We ran r²SCAN+rVV10 on HF adsorbed on InP(100)-(2×2), ending in P dimers with one H each (coverage 0.72 per nm², intact) and found that its closest nonbonded contact between adsorbate H and surface P is 2.27 Å and its largest change in F–H bond distance upon adsorption is 0.020 Å.